{"compound": "In₃GaS₄", "space_group": "P2/m", "system": "substitutional tellurium impurity at the sulfur site (site 1 of 4), 1 in 16", "method": "PET-MAD-S 1.6 (machine-learned potential)", "substitution energy E_sub [eV]": 0.9}
{"compound": "Sc7GaN8", "space_group": "C2/m", "system": "O substituting for N (site 2 of 4), 1 in 24", "method": "r2SCAN+rVV10", "substitution energy E_sub [eV]": -3.2}
{"compound": "Cu₃SbSe₄", "space_group": "P4̄3m", "system": "substitutional phosphorus impurity at the selenium site, 1 in 16", "method": "HSE06", "substitution energy E_sub [eV]": 1.1}
{"compound": "ZrTiSe₄", "space_group": "P2/m", "system": "substitutional vanadium impurity at the zirconium site, 1 in 4", "method": "rVV10", "substitution energy E_sub [eV]": 2.3}